Computed values

When a Sc–Si defect pair (Sc$_{\mathrm{Al}}$–Si$_{\mathrm{Al}}$) in wurtzite aluminum nitride (charge 0, spin 1/2, about C1 symmetry, nucleus: Al with 4 N at 1.90 to 1.94 Å, 2.94 Å from the atom with the most spin) is calculated with r2SCAN on HSE06 geometries (remark: the isotropic part lacks core polarization), the ²⁷Al Fermi contact coupling A$_{iso}$ is 42.4 MHz and the b(²⁷Al) = (A$_{∥}$ − A$_{iso}$)/2 is 11.4 MHz. When a Cl–N defect pair (Cl$_{\mathrm{O}}$–N$_{\mathrm{O}}$) in α-aluminum oxide (R$\bar{3}$c, No. 167) (charge +1, spin 1/2, about C1 symmetry, nucleus: Al with 5 O at 1.85 to 2.00 Å and 1 N at 1.91 Å, 1.91 Å from the atom with the most spin) is calculated with r2SCAN on HSE06 geometries (remark: the isotropic part lacks core polarization), the ²⁷Al Fermi contact coupling A$_{iso}$ is -24.1 MHz and the b(²⁷Al) = (A$_{∥}$ − A$_{iso}$)/2 is 1.58 MHz.